Simulation summary

Crystal; Case; Theory; Remark; Result
clean Si(111)-2×2 with adatoms; "reaction SiH3Cl(g) → SiH3* + Cl* (dissociative adsorption; SiH3 goes to the Si rest atom and Cl to the Si adatom) at an adatom and the nearest rest atom (bare Si and bare Si), 1.54 nm² cell"; transition-state theory on HSE06-D3(BJ)//r2SCAN+rVV10; r2SCAN+rVV10 missed its lab check on barriers; "common logarithm of the rate coefficient in s⁻¹ for reaction from the adsorbed state at T = 800 °C 10.7; common logarithm of the rate coefficient in s⁻¹ for reaction from the adsorbed state at T = 1000 °C 10.8"
clean silicon (001) surface with a 2×1 reconstruction; reaction PH3(g) → PH2* + H* (dissociative adsorption) at the two atoms of one dimer (bare Ge and bare Ge), 2.36 nm² cell; transition-state theory on r2SCAN+rVV10; "this method missed its lab check on barriers; the adsorbed state is at another site"; "log10 of the rate coefficient in s⁻¹ for crossing the barrier out of the adsorbed state at 400 °C 5.2; log10 of the rate coefficient in s⁻¹ for crossing the barrier out of the adsorbed state at 600 °C 6.8; log10 of the rate coefficient in s⁻¹ for crossing the barrier out of the adsorbed state at 800 °C 7.9; log10 of the rate coefficient in s⁻¹ for crossing the barrier out of the adsorbed state at 1000 °C 8.6"
amorphous SiO2 with an areal OH density of 4.1 groups/nm²; reaction O-H* + SiMe3Cl → O-SiMe2Cl* + CH4 (first ligand exchange), 1.45 nm² cell; transition-state theory on rev-vdW-DF2//r2SCAN+rVV10; "r2SCAN+rVV10 missed its lab check on barriers; one patch of a glass that a learned potential made"; "log10 of the rate coefficient in s⁻¹ for crossing the barrier out of the adsorbed state at 300 °C -5.3; log10 of the rate coefficient in s⁻¹ for crossing the barrier out of the adsorbed state at 400 °C -2.8"